Calculated properties

| Compound | Space group | System | Theory | Remark | Mean electron mass [m_e] |
|---|---|---|---|---|---|
| Ba2AlGaSn2H2 | #156 | +0.75% uniaxial deformation along [0001] | PBEsol | doubtful | 0.08 |